Calculated properties

Q: What does r2SCAN meta-GGA give for the Mn_Cu–S_Cu defect pair in Cu (space group #225) (108-site supercell, 4.43 Å apart, on lattice sites 4.37 Å apart, sharing 2 host neighbours)?
A: The nearest S–Cu separation is 2.53 angstrom and the displacement of S from the ideal lattice site is 0.04 angstrom.